{"compound": "short-circuited Pt(001)/PbTiO₃(001)/Pt(001) capacitor with a tetragonal P4mm film", "system": "17 cation planes thick, ending in PbO, at -2% biaxial strain, fcc Pt strained to fit the film, abrupt single-domain model, at the interface that the polarization points away from", "method": "r2SCAN+rVV10", "remark": "not checked against measurements", "O(film)–Pt(electrode) contacts per unit interface area [per nm²]": 6.9, "min. contact length (film O to electrode Pt) [Å]": 1.97, "average length of interfacial contacts between O atoms of the film and Pt atoms of the electrode [Å]": 1.97, "Pb(film)–Pt(electrode) contacts per unit interface area [per nm²]": 6.9, "min. contact length (film Pb to electrode Pt) [Å]": 2.81, "average length of interfacial contacts between Pb atoms of the film and Pt atoms of the electrode [Å]": 2.81}
{"compound": "a shorted capacitor of tetragonal (P4mm) BaTiO3 (001) between Pt(001) electrodes", "system": "17 cation planes thick, ending in TiO2, at -3% biaxial strain, fcc Pt strained to fit the film, abrupt single-domain model, at the interface that the polarization points toward", "method": "r2SCAN+rVV10", "remark": "not checked against measurements", "O(film)–Pt(electrode) contacts per unit interface area [per nm²]": 13.5, "min. contact length (film O to electrode Pt) [Å]": 2.27, "average length of interfacial contacts between O atoms of the film and Pt atoms of the electrode [Å]": 2.27, "Ti(film)–Pt(electrode) contacts per unit interface area [per nm²]": 27.0, "min. contact length (film Ti to electrode Pt) [Å]": 2.78, "average length of interfacial contacts between Ti atoms of the film and Pt atoms of the electrode [Å]": 2.78}
{"compound": "a shorted capacitor of polar (Pca21) HfO2 (111) between Pt(111) electrodes", "system": "6 cation planes thick, fcc Pt strained to fit the film, abrupt single-domain model, polarization counted from cubic fluorite, at the interface that the polarization points away from", "method": "r2SCAN+rVV10", "remark": "not checked against measurements; an electrode reconstructed", "O(film)–Pt(electrode) contacts per unit interface area [per nm²]": 8.9, "min. contact length (film O to electrode Pt) [Å]": 2.05, "average length of interfacial contacts between O atoms of the film and Pt atoms of the electrode [Å]": 2.17, "Hf(film)–Pt(electrode) contacts per unit interface area [per nm²]": 20.1, "min. contact length (film Hf to electrode Pt) [Å]": 2.97, "average length of interfacial contacts between Hf atoms of the film and Pt atoms of the electrode [Å]": 3.35}